Computed values

1. 4H-silicon carbide, carbon–nitrogen defect pair (CSi–NC), 4H polytype, charge 0, spin 1/2, on the hexagonal site of C and the quasi-cubic site of Si, about Cs symmetry, nucleus: Si with 4 C at 1.88 to 1.94 Å, 3.05 Å from the atom with the most spin, mean of 2 alike: HSE06 hybrid DFT (remark: the isotropic part lacks core polarization) isotropic hyperfine interaction with the ²⁹Si nucleus -19.9 MHz, axial spin-dipolar term b of the ²⁹Si A-tensor (A∥ = a_iso + 2b) -1.97 MHz
2. diamond cubic Si in Fd-3m, Au on Si's site next to interstitial Li, charge +1, spin 3/2, about C3v symmetry, nucleus: Si with 4 Si at 2.34 to 2.35 Å, 6.08 Å from the atom with the most spin, mean of 3 alike: DD-PBE0 on HSE06 geometries (remark: the ground state is unsure; the isotropic part lacks core polarization) isotropic hyperfine interaction with the ²⁹Si nucleus -3.65 MHz, axial spin-dipolar term b of the ²⁹Si A-tensor (A∥ = a_iso + 2b) -1.47 MHz